[LAK on r²SCAN geometries] non-crystalline Ga-Zn oxide of metal composition Ga:Zn = 1:2, O atom (bonded to 2 Ga and 1 Zn; 3.10 Å from the defect) at an O vacancy (charge 0; the missing O was bonded to 3 Ga and 1 Zn; nearest metals Ga at 1.6 Å, Ga at 1.7 Å, Ga at 2.1 Å, Zn at 2.4 Å and Ga at 3.1 Å) (remark: such values missed their lab check; a learned potential made the glass): ¹⁷O C_Q = 4.39 MHz
[DFT-r2SCAN] In-Ga-Zn oxide (amorphous, 1:4:1 metal atomic ratio), O atom (bonded to 3 Ga; 2.87 Å from the defect) at an O vacancy (charge +2; the missing O was bonded to 3 Ga; nearest metals Ga at 2.4 Å, Ga at 2.7 Å, Ga at 2.9 Å, Ga at 3.3 Å and Ga at 3.5 Å) (remark: such values missed their lab check; a learned potential made the glass): ¹⁷O C_Q = 4.55 MHz, η (EFG) = 0.39
[DFT-r2SCAN] In-Ga-Zn oxide (amorphous, 2:3:1 metal atomic ratio), O atom (bonded to 2 Ga and 1 Zn; 2.94 Å from the defect) at an O vacancy holding one H (charge -1; as H on metal; the missing O was bonded to 3 In and 1 Ga; nearest metals Ga at 2.0 Å, In at 2.3 Å, In at 2.3 Å, In at 2.4 Å and Ga at 2.8 Å) (remark: such values missed their lab check; a learned potential made the glass; it may ionize in a larger cell; metals trap two of the electrons, and in HSE06 such forms are almost never as stable as charge +1; includes a lasting rearrangement of the glass): ¹⁷O C_Q = 5.78 MHz, η (EFG) = 0.48
[HSE06 on r²SCAN geometries] amorphous In-Ga oxide (In:Ga = 1:1), O atom (bonded to 2 In and 2 Ga at 1.97 to 2.21 Å), defect-free, quenched sample 6 (remark: such values missed their lab check; a learned potential made the glass): ¹⁷O C_Q = 1.97 MHz
[LAK on r²SCAN geometries] In-Ga-Zn oxide (amorphous, 1:1:2 metal atomic ratio), O atom (bonded to 1 In and 2 Ga; 2.63 Å from the defect) at an O vacancy with one H 2.1 Å away (charge -1; as H on metal; the missing O was bonded to 2 Ga and 1 Zn; the metals nearest to the vacant site are Ga at 1.4 Å, Ga at 1.4 Å, Zn at 2.1 Å, In at 3.1 Å and Zn at 3.1 Å) (remark: such values missed their lab check; a learned potential made the glass; metals trap two of the electrons, and in HSE06 such forms are almost never as stable as charge +1): ¹⁷O C_Q = 5.46 MHz
[DFT-r2SCAN] In-Ga-Zn oxide (amorphous, 1:3:6 metal atomic ratio), O atom (bonded to 2 Ga and 2 Zn; 3.66 Å from the defect) at an O vacancy (charge 0; the missing O was bonded to 1 Ga and 3 Zn; nearest metals Zn at 1.5 Å, Ga at 2.2 Å, Zn at 2.4 Å, Zn at 2.6 Å and Ga at 3.1 Å) (remark: such values missed their lab check; a learned potential made the glass; it may ionize in a larger cell): ¹⁷O C_Q = 3.66 MHz, η (EFG) = 0.64
[HSE06 on r²SCAN geometries] a-Ga2O3, O atom (bonded to 3 Ga; 3.71 Å from the defect) at interstitial H (charge -1; as a hydroxyl; nearest metals Ga at 2.4 Å, Ga at 2.4 Å, Ga at 2.6 Å, Ga at 2.6 Å and Ga at 2.6 Å) (remark: such values missed their lab check; a learned potential made the glass; metals trap two of the electrons; includes a lasting rearrangement of the glass): ¹⁷O C_Q = 5.61 MHz
[LAK on r²SCAN geometries] In-Ga-Zn oxide (amorphous, 4:1:1 metal atomic ratio), O atom (bonded to 3 In; 3.81 Å from the defect) at interstitial H (charge -1; as H on metal; nearest metals In at 1.8 Å, In at 2.1 Å, Zn at 3.0 Å, In at 3.1 Å and In at 3.4 Å) (remark: such values missed their lab check; a learned potential made the glass; usually not the lowest form at this charge): ¹⁷O C_Q = 3.15 MHz
[DFT-r2SCAN] In-Ga-Zn oxide (amorphous, 3:1:2 metal atomic ratio), O atom (bonded to 2 Ga and 2 Zn; to 2 Ga and 1 Zn without the defect; 3.21 Å from the defect) at an O vacancy with one H 2.8 Å away (charge -1; as H on metal; the missing O was bonded to 2 In, 1 Ga and 1 Zn; the metals nearest to the vacant site are In at 1.5 Å, In at 2.1 Å, Zn at 2.2 Å, Ga at 2.2 Å and Ga at 3.4 Å) (remark: such values missed their lab check; a learned potential made the glass; metals trap two of the electrons, and in HSE06 such forms are almost never as stable as charge +1): ¹⁷O C_Q = 2.32 MHz, η (EFG) = 0.73
[DFT-r2SCAN] amorphous Ga-Zn oxide (Ga:Zn = 1:1), O atom (bonded to 2 Ga and 1 Zn; 3.03 Å from the defect) at interstitial H (charge -1; as H on metal; nearest metals Ga at 1.6 Å, Zn at 2.1 Å, Ga at 2.9 Å, Zn at 3.0 Å and Zn at 3.3 Å) (remark: such values missed their lab check; a learned potential made the glass; usually not the lowest form at this charge): ¹⁷O C_Q = 4.97 MHz, η (EFG) = 0.29
[LAK on r²SCAN geometries] non-crystalline In-Ga oxide of metal composition In:Ga = 1:2, O atom (bonded to 2 In and 1 Ga; 3.88 Å from the defect) at interstitial H (charge +1; as a hydroxyl; nearest metals Ga at 2.5 Å, In at 2.9 Å, In at 2.9 Å, Ga at 3.0 Å and Ga at 3.2 Å) (remark: such values missed their lab check; a learned potential made the glass; the structure isn't a minimum in HSE06): ¹⁷O C_Q = 5.09 MHz
[LAK on r²SCAN geometries] amorphous In-Ga oxide (In:Ga = 3:1), O atom (neighbours Ga at 1.86 Å (which has 4 O), In at 2.23 Å (5 O), In at 2.26 Å (6 O), In at 2.59 Å (6 O); 2.4 Å from the defect) at an O vacancy (charge +2; the missing O was bonded to 3 In and 1 Ga; nearest metals In at 1.9 Å, In at 2.2 Å, Ga at 2.4 Å, In at 2.6 Å and In at 3.3 Å) (remark: such values missed their lab check; a learned potential made the glass; the sign means little, as η is near 1): ¹⁷O C_Q = 3.06 MHz, η (EFG) = 0.93
[LAK on r²SCAN geometries] amorphous In-Ga-Zn oxide (In:Ga:Zn = 1:3:2), O atom (bonded to 2 In and 1 Ga; 3.22 Å from the defect) at an O vacancy with one H 2.5 Å away (charge -1; as H on metal; the missing O was bonded to 2 In, 1 Ga and 1 Zn; the metals nearest to the vacant site are In at 1.8 Å, In at 1.9 Å, Ga at 2.3 Å, Zn at 2.5 Å and Zn at 3.7 Å) (remark: such values missed their lab check; a learned potential made the glass; metals trap two of the electrons, and in HSE06 such forms are almost never as stable as charge +1): ¹⁷O C_Q = 2.93 MHz
[HSE06 on r²SCAN geometries] amorphous In-Ga-Zn oxide (In:Ga:Zn = 2:1:3), O atom (bonded to 4 In and 1 Zn at 2.10 to 2.53 Å), defect-free, quenched sample 7 (remark: such values missed their lab check; a learned potential made the glass): ¹⁷O C_Q = -0.91 MHz
[DFT-r2SCAN] non-crystalline In-Zn oxide of metal composition In:Zn = 1:2, O atom (bonded to 4 Zn; 2.68 Å from the defect) at an O vacancy holding one H (charge +1; as H on metal; the missing O was bonded to 1 In and 3 Zn; nearest metals Zn at 1.7 Å, In at 1.9 Å, Zn at 2.2 Å, Zn at 2.7 Å and In at 3.3 Å) (remark: such values missed their lab check; a learned potential made the glass): ¹⁷O C_Q = 1.87 MHz, η (EFG) = 0.63
[HSE06 on r²SCAN geometries] In-Ga-Zn oxide (amorphous, 3:2:1 metal atomic ratio), O atom (bonded to 2 In and 2 Ga at 1.84 to 2.51 Å), undefected host, quenched structure no. 4 (remark: such values missed their lab check; a learned potential made the glass; the sign means little, as η is near 1): ¹⁷O C_Q = -3.36 MHz